DFT results

Calculations on Sr2Ni2Cu (R-3m) with r²SCAN+rVV10 yield a CIE 1976 lightness of 74, an a* coordinate in CIELAB color space of 1, a CIELAB b* of 5 and a C*_ab of 5.
Calculations on La4InBiO (Cmcm) with r²SCAN+rVV10 yield a mean atomic volume of 29.9 Å³/atom.
With r²SCAN+rVV10, we obtain for Hg1 O8 Pu1 S2 (C2/m, #12) a magnetic moment at the Hg site of -0.16 μB and a magnetic moment at the Pu site of 3.81 μB.
With r2SCAN, we obtain for Sc3Mg13 (Amm2) a Sc 3d PDOS at E_F (states/eV/Sc atom) of 1.88.
With r²SCAN+rVV10 shifted to the HSE06 gap, we obtain for Cl2 H12 N4 Pt1 (I4/mmm, #139) a static refractive index n(0) of 1.65, an electronic contribution to the dielectric constant of 2.71, a 589 nm refractive index of 1.67, a zero-frequency electronic birefringence Δn(0) of 0.006, a birefringence Δn at 589 nm of 0.013 and an Abbe number (ν_d) of 41.
With r2SCAN, we obtain for P3 S2 Sb1 Sc6 (C2/m, #12) a magnitude of e²qQ/h at the S site of 1.22 MHz and a S NQR frequency ν_NQR (highest line) of 0.618 MHz.
With r²SCAN+rVV10, we obtain for Bi2 S4 Zn1 (Fd-3m, #227) an energy spacing of the two uppermost valence bands of 0.00 eV.
With r²SCAN+rVV10, we obtain for C6H6CuN8O4 (P21/c, #14) a ⟨V_Bader⟩(Cu) of 11.4 Å^3, a ⟨V_Bader⟩(C) of 7.3 Å^3, a ⟨V_Bader⟩(O) of 15.7 Å^3, a ⟨V_Bader⟩(N) of 11.9 Å^3 and a ⟨V_Bader⟩(H) of 5.4 Å^3.
Calculations on Er1 H2 K3 O10 Si3 (Pnma, #62) with r2SCAN yield a m*_DOS (electrons) of 0.48 m_e, a conduction-band effective DOS at 300 K of 8.5e+18 cm^-3, an energy of the next conduction band above the lowest one of 0.80 eV, an effective mass of holes of 13 m_e, a m_h* (DOS) of 14 m_e and an effective valence band density of states (300 K) of 1.3e+21 cm^-3.
With r2SCAN, we obtain for Al1 Ga2 Ti2 (P4/m, #83) an elastic constant C16 of -2.6 GPa.
With r²SCAN+rVV10, we obtain for Ag1 Ba2 Bi3 Pt4 (P-4m2, #115) a per-atom electron population of the occupied Ba(5p) states of 6.0, a barycentre of the filled part of the Ba 5p band referenced to the Fermi energy of -13.58 eV, a per-atom electron population of the occupied Pt(5d) states of 9.2, a barycentre of the filled part of the Pt 5d band referenced to the Fermi energy of -2.93 eV, a per-atom electron population of the occupied Ag(4d) states of 9.9 and a barycentre of the filled part of the Ag 4d band referenced to the Fermi energy of -4.46 eV.
Calculations on Er2 Pb1 Pd2 (P4/mbm, #127) with r2SCAN yield a density of states at the Fermi level with spin-orbit coupling of 0.53 per eV per atom.
Calculations on Li1 Lu2 O6 Os1 (P21/c, #14) with r2SCAN yield an avg. Bader charge (Li) of 0.90 e, an avg. Bader charge (Lu) of 2.22 e, an avg. Bader charge (Os) of 2.26 e and an avg. Bader charge (O) of -1.27 e.
Calculations on Al18 Mg3 W2 (Fd-3m, #227) with r2SCAN yield a mean atomic volume of 16.8 Å³/atom.
With r²SCAN+rVV10, we obtain for francisite (BiCu3O2(SeO3)2Cl) an effective mass of holes within the layers of 1.6 m_e, a m_h* (DOS) of 1.9 m_e, an effective valence band density of states (300 K) of 6.6e+19 cm^-3, a ΔE to next VB (same spin) of 0.20 eV and an energy separation between the spin-up and spin-down valence-band maxima of 0.08 eV.
With r²SCAN+U+rVV10, we obtain for Br3 Fe1 Rb1 (P-1, #2) a hole effective mass m_h* at 8° from [001] of 48 m_e.
With r²SCAN with spin–orbit coupling, we obtain for Cu2 Hf1 Se1 Te2 (C2/m, #12) a valence-band spin-splitting energy of 0.00 meV, a spin-splitting parameter α of the valence band of 0.00 eV Å, a conduction-band spin splitting Δ_c of 0.00 meV and a k-linear conduction-band spin-splitting coefficient of 0.00 eV Å.
Calculations on In1 Pd3 (Pm-3m, #221) with r2SCAN yield a Re(ε) at 633 nm of -13 and an Im(ε) at 633 nm of 28.
Calculations on monoclinic terbium oxyhydroxide with r2SCAN yield a mean atomic volume of 11.2 Å³/atom.
Calculations on Mo2 Se1 Te3 (P-6m2, #187) with r²SCAN+rVV10 yield a shear modulus G of 30.9 GPa, a Young's modulus of elasticity of 74.5 GPa, a Poisson's ratio (μ) of 0.20, a volumetric mass density of 7.44 g/cm³, a bulk modulus of elasticity of 34.8 GPa and an elastic anisotropy (universal index) of 2.3.
Calculations on Mg1 Ni4 Sr1 (F-43m, #216) with r2SCAN yield a Sr 4d PDOS at E_F (states/eV/Sr atom) of 0.42 and a Ni 3d PDOS at E_F (states/eV/Ni atom) of 0.79.
Calculations on Be2 Cu1 (Fd-3m, #227) with r2SCAN yield a per-atom electron population of the occupied Cu(3d) states of 9.6 and a barycentre of the filled part of the Cu 3d band referenced to the Fermi energy of -3.68 eV.
Calculations on Ir5 Rh1 Ti2 (Amm2, #38) with r2SCAN yield a Drude plasma frequency of 4.57 eV, a Fermi velocity v_F (rms) of 4.11 ×10⁵ m/s, a resistivity–mean free path product (ρλ) of 10.8 ×10⁻¹⁶ Ω m², an ω_p,min of 4.48 eV, an ω_p,max of 4.66 eV and a ρλ along the most favorable axis of 10.4 ×10⁻¹⁶ Ω m².
With r2SCAN, we obtain for Ca1 Ge2 Mg1 Ru2 (P4mm, #99) an ε″ (interband, 3 eV) of 9.7 and an ε″ (interband, 5 eV) of 9.7.